[r2SCAN] niobium gallium germanide NbGaGe in Cmcm: cohesive energy = 4.72 eV/atom, states at Fermi level = 0.23 per eV per atom